First-principles data

formula	case	method	remark	defect charge transition energy (+1/0) above the valence band edge of orthorhombic Hf0.5Zr0.5O2 [eV]	defect charge transition energy (0/-1) above the valence band edge of orthorhombic Hf0.5Zr0.5O2 [eV]
O vacancy with added F near the interface of orthorhombic Hf0.5Zr0.5O2(100) on amorphous SiO2	located 0.7 Å inside the orthorhombic Hf0.5Zr0.5O2 layer from interface 1	HSE	one site in one model; this method missed its lab check	5.36	5.53